Calculated properties

PBEsol run on Ru2PtAl3, film, in (101) orientation,, about 11 Å thick ({310} on the underlying cubic axes) finished: work function = 4.00 eV
WC run on Au2AgZn (110) in No. 123, 10.4 Å film (remark: doubtful) finished: work function = 4.56 eV
PBEsol run on Rb2PtTe2 (100) in No. 71, 8.0 Å film (remark: doubtful) finished: work function = 3.36 eV
r2SCAN run on Nb5Pd2 (100) in No. 139, 6.6 Å film finished: work function = 3.74 eV
PBEsol run on Ca3Mg2Al (110) in No. 123, 5.4 Å film finished: work function = 2.95 eV
LDA run on Ir2RhAl8 (001) in No. 71, 5.7 Å film finished: work function = 4.60 eV
HSE12s+SOC run on Zr4AuAs (101) in No. 124, 4.2 Å film finished: work function = 3.66 eV
HSE06 run on MgRhSi2 (010) in No. 63, 13.4 Å film finished: work function = 3.72 eV
HSE06 run on V3Ru4Zn (11-20) in No. 166, 8.4 Å film finished: work function = 4.82 eV
HISS run on Sc3ZnN in Cmcm, (110) surface, 6.3 Å film finished: work function = 2.92 eV
HSE06 run on VMo3 in Immm, (010) surface, 4.4 Å film finished: work function = 4.47 eV
LDA run on Y2NiGe (010) in No. 11, 8.2 Å film finished: work function = 3.48 eV
TM run on ZrCoGe (001) in No. 129, 12.8 Å film finished: work function = 3.05 eV
HSE06 run on InGa3Se4, Si dopant on a Ga site (site 1 of 3) in a sheet, 16.7% Si (remark: doubtful) finished: work function = 3.98 eV
HSE06 run on BaZn2 (110) in No. 74, 8.4 Å film finished: work function = 2.61 eV
r2SCAN run on Ba5AuAg4 in P4/mmm, (110) surface, 11.3 Å film finished: work function = 2.30 eV